First-principles data

CCSD(T)//ωB97X-D3(BJ) predicts that gaseous Ni(MeCp) (name: (methylcyclopentadienyl)nickel) has a vertical IE of 6.70 eV.
B2GP-PLYP-D3(BJ)//ωB97X-D3(BJ) gives gaseous GaCl(OMe) (name: chloro(methoxo)gallium) (remark: not checked against measurements) a vertical IE of 8.75 eV, an AIE of 7.71 eV, an electron affinity at the fixed neutral geometry of 1.95 eV, an AEA of 2.63 eV and a vertical electron detachment energy of the anion of 3.24 eV.
ωB97M-V//ωB97X-D3(BJ) gives gaseous ZnEt (name: ethylzinc) (remark: not checked against measurements) a vertical IE of 7.05 eV, an AIE of 6.98 eV, an electron affinity at the fixed neutral geometry of 0.70 eV, an AEA of 0.78 eV and a vertical electron detachment energy of the anion of 0.82 eV.
r2SCAN-D4//ωB97X-D3(BJ) predicts that gaseous Ge(OH)(hfac) (name: (hexafluoroacetylacetonato)(hydroxo)germanium) (remark: not checked against measurements) has a vertical IE of 9.54 eV, an AIE of 8.92 eV, an electron affinity at the fixed neutral geometry of 1.51 eV, an AEA of 2.27 eV and a vertical electron detachment energy of the anion of 2.79 eV.
ωB97M-V//ωB97X-D3(BJ) predicts that gaseous CoMe(CO)2 (name: dicarbonyl(methyl)cobalt) (remark: not checked against measurements; spin-contaminated) has a vertical IE of 8.17 eV, an electron affinity at the fixed neutral geometry of 0.78 eV and a vertical electron detachment energy of the anion of 1.39 eV.
r2SCAN-D4//ωB97X-D3(BJ) gives gaseous VCl3(NHMe) (name: trichloro(methylamido)vanadium) (remark: not checked against measurements; the double hybrid and the other functionals disagree) a vertical IE of 8.24 eV.
r2SCAN-D4//ωB97X-D3(BJ) predicts that gaseous GeH3(NEtMe) (name: (ethylmethylamino)germane) (remark: not checked against measurements) has a vertical IE of 7.99 eV and an AIE of 7.38 eV.
r2SCAN-D4//ωB97X-D3(BJ) gives gaseous TiCp(NH2)2 (name: diamido(cyclopentadienyl)titanium) (remark: not checked against measurements) a vertical IE of 6.12 eV, an AIE of 6.07 eV, an AEA of 0.00 eV and a vertical electron detachment energy of the anion of 0.31 eV.